Within r2SCAN meta-GGA, K<sub>2</sub>ScSi<sub>4</sub>O<sub>10</sub>F (I4/m, No. 87) is found to have a specific isochoric heat capacity c<sub>v</sub> at T = 298 K of 0.734 J/g·K.

RbPb<sub>2</sub>Br<sub>5</sub> (I4/mcm, No. 140) was studied in r2SCAN+rVV10, where its specific isochoric heat capacity c<sub>v</sub> at T = 298 K equals 0.219 J/g·K.